1. cubic Hf₃N₄ (I4̄3d, #220): r2SCAN average LO phonon energy 75 meV
2. CaMgGa (P6̄2m, #189): r2SCAN room-temperature resistivity 27.0 micro-ohm cm
3. Ag₂HgSiTe₂Se₂ (C2, #5), n-type conduction: r²SCAN+SOC (remark: The undoped crystal's own electrons and holes change the coefficient by 10 μV/K or more up to 10¹⁹ per cm³ at 900 K, and the second set's often at heavier doping and lower temperature too. Those values hang on the gap, and on giving electrons and holes the same relaxation time. r2SCAN usually makes a gap too narrow. HSE06 gives these bands a gap of 0.88 eV) (S²σ/τ)_max at T = 300 K 5.4 ×10¹⁰ W/(m K² s), (S²σ/τ)_max at T = 600 K 17 ×10¹⁰ W/(m K² s), (S²σ/τ)_max at T = 900 K 31 ×10¹⁰ W/(m K² s)
4. Nb3Rh (Pm-3n), Nb 3d core level, reference: niobium, in space group 229: r2SCAN binding energy below the Fermi energy 202.96 eV, core-level shift 0.66 eV, initial-state shift 0.64 eV, relaxation contribution to the binding energy shift 0.02 eV
5. skutterudite CoSb₃, n-type conduction: r²SCAN+SOC (remark: The undoped crystal's own electrons and holes change the coefficient by 10 μV/K or more up to 10¹⁹ per cm³ at 600 K and up to 10²⁰ at 900 K, and the second set's often at heavier doping and lower temperature too. Those values, of which some even have their sign reversed, hang on the gap, and on giving electrons and holes the same relaxation time. HSE06 gives these bands a gap of 0.65 eV) S (600 K, doping 1e+18 cm⁻³) -40 μV/K, S (600 K, doping 1e+19 cm⁻³) -521 μV/K, S (600 K, doping 1e+20 cm⁻³) -354 μV/K, S (600 K, doping 1e+21 cm⁻³) -168 μV/K
6. PrIr₂B₂ (Fddd, #70): r2SCAN one-dimensional rms displacement of Pr atoms at 298 K 0.090 Å, one-dimensional rms displacement of Ir atoms at 298 K 0.063 Å, one-dimensional rms displacement of B atoms at 298 K 0.086 Å
7. In₂TeSe₂ (I4₁md, #109), at a temperature of 600 K: r²SCAN+rVV10 κph 0.57 W/mK, isotopically pure κph 0.57 W/mK, lattice thermal conductivity of a polycrystal with 100 nm grains 0.44 W/mK, lattice contribution to the thermal diffusivity 0.47 mm²/s, volumetric specific heat at constant volume 1.21 MJ/(m³ K), anharmonic linewidth/frequency (heat-capacity-weighted, %) 5.3
8. Ba₂CrSnO₆ (I4/mmm, #139): r²SCAN+U and PBEsol+U ν of the strongest IR band 227 cm-1, integrated molar absorption coefficient of the strongest IR band 5954 km/mol, total IR intensity 13083 km/mol, frequency of the highest polar LO mode 657 cm-1
9. La₃GaOS₅ (Pnma, #62): r2SCAN E_above_hull 0.0 meV atom⁻¹, atomisation energy per atom 5.58 eV per atom, ρ_calc 5.00 g/cm3
10. LaIrGe₃ (I4mm, #107): r2SCAN superconducting Tc for a Coulomb pseudopotential of 0.10 0.19 K, superconducting Tc for a Coulomb pseudopotential of 0.16 0.00 K
11. Sr₃SiO₅ (I4/mcm, #140), n-type conduction: HSE06+SOC S (300 K, doping 1e+18 cm⁻³) -375 μV/K, S (300 K, doping 1e+19 cm⁻³) -187 μV/K, S (300 K, doping 1e+20 cm⁻³) -58 μV/K, S (300 K, doping 1e+21 cm⁻³) -48 μV/K
12. Cu₂Si₂As₃P (C2, #5): r2SCAN average Cu vibrational frequency ωav 158 cm-1, average Si vibrational frequency ωav 315 cm-1, average As vibrational frequency ωav 170 cm-1, average P vibrational frequency ωav 294 cm-1